Computed values

formula & symmetry & case & method & calculated VBM–CBM gap [eV] \\
\hline
LaPd & Cmcm, orthorhombic & - & r2SCAN meta-GGA & 0.00 \\
Zn3SeS2 & Cc, monoclinic & start: r²SCAN & GW (G₀W₀@r2SCAN) & 3.31 \\
Sr7Al16SnSi16O64 & P-3 & - & r2SCAN meta-GGA & 4.97 \\
Sr2AlO4 & I4/mmm & - & r2SCAN meta-GGA & 0.00 \\
Al2Si2O7 & P2_1/c, monoclinic & - & DD-r2SCANH & 9.42 \\
Li2Pb2S3 & P-3m1, trigonal & - & G0W0 with spin-orbit coupling & 1.55 \\
Ca2CdSe3 & C2/c, monoclinic & - & DD-r2SCANH with spin-orbit coupling & 2.88 \\
Sb2TeS5 & Pmmn, orthorhombic & - & HSE06 hybrid DFT & 0.81 \\